{"formula": "In4P2AsSb", "sg": "Pm, monoclinic", "case": "neutral Sb antisite on the As site (Sb_As), supercell size: 32 atoms", "xc": "DFT-HSE06", "calculated energy separation between the highest filled and lowest empty states [eV]": 0.174}
{"formula": "WMoO6", "sg": "P4cc, tetragonal", "case": "substitutional Nb impurity at the Mo site (Nb_Mo), site fraction 1/4", "xc": "DFT-PBEsol", "calculated energy separation between the highest filled and lowest empty states [eV]": 0.000, "calculated max. energy gap near EF [eV]": 0.207}
{"formula": "In2AlAsSb2", "sg": "Cm, monoclinic", "case": "substitutional Ge impurity at the Al site (Ge_Al), site fraction 1/5", "xc": "DFT (LDA)", "calculated energy separation between the highest filled and lowest empty states [eV]": 0.000}
{"formula": "Ni3Pb2S2", "sg": "R-3m", "xc": "r²SCAN+rVV10", "calculated energy separation between the highest filled and lowest empty states [eV]": 0.000}